PtAuAg2 (010) (space group C2/m, monoclinic), 7.1 Å thick film / PBEsol / γ_surf: 1.44 J m⁻²